Within DFT-r2SCAN, Al6Pt3La (P21/m) is found to have a field gradient Vzz (La) of 5.00 ×10²¹ V/m², a field gradient's asymmetry (La) of 0.53, a quadrupole coupling size (La) of 24.9 MHz and a highest NQR line (La) of 5.18 MHz. Co3MnSb12 (R-3) was studied in DFT-r2SCAN, where its states at Fermi level with spin-orbit coupling equals 0.18 per eV per atom. Within DFT-HSE06, CdCa9O10 (C2/m) is found to have a calculated band gap with spin-orbit coupling of 5.08 eV. Within DFT-r2SCAN, CuBaSi2P3 (P21/m) is found to have a mean Bader basin volume (Ba) of 27.4 Å³, a mean Bader basin volume (Cu) of 14.4 Å³, a mean Bader basin volume (Si) of 10.8 Å³ and a mean Bader basin volume (P) of 29.8 Å³.